Simulation summary

| compound | case | theory | remark | result |
|---|---|---|---|---|
| V_Si near the SiO2/Si0.75Ge0.25(001) interface (Si0.75Ge0.25 pseudomorphic to Si) | 8.9 Å into the Si0.75Ge0.25 from interface 2, at a site bonded to 1 Ge + 3 Si | HSE06 hybrid DFT | one site in one model; one charge is only metastable; not converged with the cell's size; this method missed its lab check | defect transition level (+2/+1) above EV of Si0.75Ge0.25 -0.32 eV; thermodynamic transition level (+2/+1), energy below the conduction band edge of Si0.75Ge0.25 1.23 eV; Et − Ev (+2/+1), a-SiO2 4.10 eV; trap level (+2/+1) below EC of a-SiO2 3.37 eV; defect transition level (+1/0) above EV of Si0.75Ge0.25 -0.11 eV; thermodynamic transition level (+1/0), energy below the conduction band edge of Si0.75Ge0.25 1.03 eV |
| Ge vacancy near the interface of pseudomorphic Si0.75Ge0.25 on Si(001) | 7.6 Å into the Si0.75Ge0.25 from interface 1, at a site bonded to 2 Ge + 2 Si | r2SCAN meta-GGA | one site in one model; a nearby site is lower; a lower state of another sort isn't counted; the same calculation in HSE06 missed its lab check | defect transition level (-1/-2) above EV of Si0.75Ge0.25 0.34 eV |
| interstitial hydrogen near the interface of a HfO2/SiO2 stack on Si0.75Ge0.25(001) strained to the Si lattice | 0.6 Å into the amorphous SiO2 from interface 4, the lower (001) face of Si0.75Ge0.25 against SiO2, bonded to 2 Si at charge +1, bonded to 1 Si at charge -1 | HISS | one site in one model; a lower state of another sort isn't counted; its depth differs with its charge; the same calculation in HSE06 missed its lab check | defect transition level (+1/0) above EV of Si0.75Ge0.25 0.29 eV; defect transition level (0/-1) above EV of Si0.75Ge0.25 1.02 eV |